DFT results

[PBEsol] CoVSi(010) surface [No. 62], 5.3 Å film: mean distance to the nearest neighbour = 2.269 Å, distance between the film's outermost nuclei = 3.950 Å, shortest distance between two atoms = 2.198 Å